crystal; symmetry; case; functional; remark; heat of solution of bulk rhenium at the Ni-rich limit [eV]; heat of solution of bulk rhenium at the Si-rich limit [eV]
nickel silicide NiSi2; Fm-3m; Re_Ni, rich limits from the elemental reference phases or the onset of spontaneous vacancy formation, neglecting secondary compound phases; r²SCAN; not checked against measurements; -0.26; -0.59